PBE predicts that MgZn<sub>3</sub>O<sub>4</sub> (space group P3m1) (-0.5% equibiaxial strain in (0001)) (remark: doubtful) has a static relative permittivity of 9.0.
PBE gives rocksalt AgCl (-3% biaxial strain in (111), no Poisson relaxation) a static relative permittivity of 11.4. Experimentally, unstrained AgCl (Fm-3m) has a static permittivity of 11.2 (298 K, at 1 MHz).